AlFe3, (10-10) slab, ~9 Å thick ({10-10} of the parent hexagonal lattice), outermost Fe replaced by Ni; PBEsol+DMFT; largest lasting moment of a d shell in the paramagnet: 1.863 μB; largest instantaneous moment of a d shell: 2.366 μB; mass enhancement of the quasiparticles: 3.810
CaY3 [P63/mmc], (10-11) surface, 8.5 Å film; DFT (LDA); density of states within about 0.2 eV of the Fermi level: 2.219 states/eV per atom
FeSrB(100) surface [P4/nmm], 9.2 Å thick film; DFT-PBEsol; density of states within about 0.2 eV of the Fermi level: 0.809 states/eV per atom; spin polarisation near the Fermi level: -29.20 %; largest spin moment on one atom: 0.860 μB
HfBa2OS3(010) surface [Immm], 12.4 Å thick film; hybrid DFT (HSE06); electron affinity: 2.42 eV
Sc5Sb4S(100) surface [I4/mmm], 6.0 Å thick film; hybrid DFT (HSE06); work function: 3.92 eV
PtBa2Si(11-20) surface [R3m], 6.5 Å thick film; BEEF-vdW; work function: 2.78 eV
YAuSi [P31m], neutral Si vacancy (next to 6 Au and 3 Y), 27-atom cell, from the pure elements; DFT-PBEsol; formation energy: 0.94 eV
Al4RbK3As4O2 [P1]; hybrid DFT (HSE06); mean distance from K to its 12 nearest neighbours: 3.452 Å